hybrid DFT (HSE06) run on RbBS2, (11-20) film, about 8 Å thick, with K for the outermost Rb finished: ionization energy = 4.86 eV
DFT-PBEsol run on PdSrTe [P6̄m2], (112̄0) slab, 4.6 Å thick film finished: ionization energy = 3.88 eV
WC run on calcium fluoride (CaF₂) [Fm3̄m], (311) slab, 11.5 Å thick film finished: ionization energy = 7.30 eV; vs measured: CaF2 (Fm-3m): ionisation energy 11.96 eV (printed as work function, Fermi energy plus half the gap)
hybrid DFT (HSE06) run on Cl₆PuRb₂ [P3̄m1], (101̄0) slab, 12.5 Å thick film finished: ionization energy = 7.11 eV
hybrid DFT (HSE06) run on Cl₅NiRb₂ [I4mm], (100) slab, 10.5 Å thick film finished: ionization energy = 7.58 eV
DFT (LDA) run on ordered CdSe₀.₅Te₀.₅ [P4/nmm], (100) slab, 4.2 Å thick film finished: ionization energy = 4.96 eV
DFT (LDA) run on antifluorite lithium oxide, (311) slab, 13.8 Å thick film finished: ionization energy = 4.55 eV
sX-LDA run on MoO₂Rb₂S₂ [C2/c], (001) slab, 12.7 Å thick film finished: ionization energy = 6.28 eV
mBEEF run on CdMgTe₃Zn [Cm], (010) slab, 8.9 Å thick film finished: ionization energy = 5.92 eV
r2SCAN+D3(BJ)-ATM run on O₆SnSr₂Zr [P2₁/c], (010) slab, 5.8 Å thick film finished: ionization energy = 5.25 eV
TM run on MgS2 [Pa-3], (110) surface, 8.6 Å film finished: ionization energy = 5.37 eV
HLE17 run on Al₂O₆W [P3̄1m], (112̄0) slab, 4.8 Å thick film finished: ionization energy = 9.17 eV
r2SCAN+D4 run on Bi₂GaSb₃Te₉ [Cm], free-standing 2D crystal, number of layers: 2 (remark: doubtful) finished: ionization energy = 5.13 eV
r2SCAN+D4 run on barium zinc oxysulfide (BaZnOS) [Pca2₁], (100) slab, 15.6 Å thick film finished: ionization energy = 4.39 eV
DFT-PBEsol run on ordered In₀.₈Al₀.₂As [I4̄], (100) slab, 19.0 Å thick film finished: ionization energy = 4.77 eV
r2SCAN+D3(BJ)-ATM run on Sr3CaS4 [P4/mmm], (110) surface, 8.8 Å film finished: ionization energy = 4.76 eV